{"formula": "InAlP2 (P-4m2) doped with cadmium to 6.8×10²⁰ cm⁻³ (6.25% of the aluminum sites)", "case": "ordered alloy, neutral dopants in a periodic supercell, undoped r2SCAN lattice parameters, without SOC", "xc": "LAK on r2SCAN geometries", "remark": "not checked against measurements", "energy of the conduction valley at 0.21 of the way from Γ to Z relative to the band edge (undoped host) [eV]": 0.137, "change on doping in the energy of the conduction valley at 0.21 of the way from Γ to Z relative to the band edge [eV]": -0.013, "energy of the conduction valley at R relative to the band edge (undoped host) [eV]": 0.323, "change on doping in the energy of the conduction valley at R relative to the band edge [eV]": -0.029}